DFT results

## polycrystalline L12 Al3Sc interconnect line with no liner, trench twice as deep as wide, 295 K, diffuse walls, grains as long as the conductor is wide
r2SCAN + a Boltzmann-Landauer line model results
remark: not checked against measurements; some of the line model's inputs missed their lab checks; the comparison may favor copper; the grain boundaries' resistance may depend on the cell
line resistance relative to a Cu line with a 1 nm liner, 10 nm wide trench: 2.71
line resistance relative to a Cu line with a 1 nm liner, 20 nm wide trench: 3.34
line resistance relative to a Cu line with a 1 nm liner, 50 nm wide trench: 3.69